First-principles data

When vanadium incorporated on the Ti sublattice in C2SiTi (space group Pmc2_1, #26) (on 1 of 8 sublattice sites) is calculated with r²SCAN, the ΔE_sub is 1.3 eV.
When I incorporated on the Te sublattice (site 1 of 3) in S4Te3Zn7 (space group R3m, #160) (on 1 of 9 sublattice sites) is calculated with HSE06 (remark: doubtful: it includes the strain energy of another functional's geometry), the ΔE_sub is 1.5 eV.
When Ge substituting for Si in Zn2SnSiP4 (space group I-4) (1 in 5) is calculated with optB86b-vdW (remark: doubtful: it includes the strain energy of another functional's geometry), the ΔE_sub is 0.5 eV.
When S incorporated on the N sublattice (3-fold site) in N6Sr (space group Fddd, #70) (on 1 of 36 sublattice sites) is calculated with r²SCAN, the ΔE_sub is 1.1 eV.
We ran r²SCAN on Te incorporated on the B sublattice in chalcopyrite BCuS2 (on 1 of 8 sublattice sites) and found that its ΔE_sub is 4.2 eV.
When H substituting for O in ZnAl2O4 spinel (space group Fd-3m) (1 in 16) is calculated with PBEsol, the ΔE_sub is 7.0 eV.
We ran HSE06 on Sb incorporated on the Se sublattice (site 1 of 3) in Cu2MgSe4Si (space group Pmn2_1, #31) (on 1 of 16 sublattice sites) and found that its ΔE_sub is 2.2 eV.
When As incorporated on the Si sublattice (site 8 of 10) in Si5Sn (space group P1, #1) (on 1 of 30 sublattice sites) is calculated with PBEsol (remark: doubtful), the ΔE_sub is 0.4 eV.